Computed values

## CaTaN2 (R-3m)
r2SCAN+DMFT at 600 K with no U on the anions results
optical spectral weight ratio SW_DMFT/SW_band (0.5 eV cutoff): 97 %
daylight transmittance at a film thickness of 10 nm from dynamical mean-field theory: 61.8 %
α_sol (flat metal surface, DMFT): 50 %
optical absorption coefficient α at λ = 633 nm (DMFT): 32.9 per μm
DMFT reflectance at 633 nm: 37 %
paramagnetic gap from the DMFT optics calculation: 0.0 eV

## BiTi8O7 (Cmmm)
r2SCAN+DMFT at 600 K with no U on the anions results
optical spectral weight ratio SW_DMFT/SW_band (0.5 eV cutoff): 85 %
light transmittance τv (metal film, thickness 10 nm, DMFT): 33 %
α_sol (flat surface, DMFT): 51.6 %
optical absorption coefficient α at λ = 5000 nm (DMFT): 23.0 per μm
DMFT reflectance at 5000 nm: 78 %
paramagnetic gap from the DMFT optics calculation: 0.0 eV